* Y-Cu-Sn compound Y$_2$Cu$_2$Sn (P4/mbm): r²SCAN formation energy per atom -0.49 eV atom⁻¹
* protactinium vanadium nitride Pa$_{15}$VN$_{16}$ (Im$\bar{3}$m), spin polarization neglected: r²SCAN formation energy per atom -1.70 eV atom⁻¹
* strontium mercury titanium oxide Sr$_7$HgTi$_{12}$O$_{32}$ (Cm): HSE06 formation energy per atom -3.11 eV atom⁻¹
* manganese iron boride MnFeB$_2$ (Pmc2$_1$): r²SCAN formation energy per atom -0.37 eV atom⁻¹
* scandium indium aluminum oxide ScIn$_{17}$Al$_6$O$_{36}$ (P1): r²SCAN formation energy per atom -2.28 eV atom⁻¹
* Y4MgS2 (Cmcm): r2SCAN+rVV10 formation energy per atom -1.33 eV atom⁻¹
* Hf-Fe-Ga compound Hf$_6$FeGa$_2$ (P$\bar{6}$2m): PBEsol formation energy per atom -0.37 eV atom⁻¹
* NbBO4 (I41/amd): HSE06 formation energy per atom -2.67 eV atom⁻¹
* SnBrF (P4/nmm): rev-vdW-DF2 formation energy per atom -1.59 eV atom⁻¹
* lead magnesium cadmium telluride PbMg$_7$Cd$_{24}$Te$_{32}$ (Fmm2): HSEsol formation energy per atom -0.63 eV atom⁻¹
* magnesium nickel germanide MgNi$_2$Ge$_2$ (Cmcm): r²SCAN formation energy per atom -0.24 eV atom⁻¹
* ZnIn$_4$P$_4$S (R3m): r2SCAN+rVV10 formation energy per atom -0.44 eV atom⁻¹